DFT results

Q: What does RPBE give for Mn_Al in intermetallic NiAl in Pm-3m (remark: not checked against measurements)?
A: The formation energy relative to the most stable Mn site in the extreme Ni-rich limit, where a native defect has zero formation energy is 0.00 eV, the formation energy relative to the most stable Mn site in the extreme Al-rich limit, where a native defect has zero formation energy is 0.59 eV and the formation energy relative to the most stable Mn site, at the midpoint of the chemical potential range is 0.00 eV.

Q: What does r2SCAN give for Mn_Al in intermetallic Al3Sc in Pm-3m (remark: not checked against measurements)?
A: The formation energy relative to the most stable Mn site in the extreme Al-rich limit, where a native defect has zero formation energy is 1.21 eV, the formation energy relative to the most stable Mn site in the extreme Sc-rich limit, where a native defect has zero formation energy is 0.00 eV and the formation energy relative to the most stable Mn site, at the midpoint of the chemical potential range is 0.00 eV.